First-principles data

gaseous InCl2(iPr-amd), name: dichloro(N,N'-diisopropylacetamidinato)indium | G0W0@ωB97X-D3(BJ)//ωB97X-D3(BJ) (remark: not checked against measurements) | binding energy of occupied level 32 counted down from the HOMO, degenerate levels counted once: 29.8 eV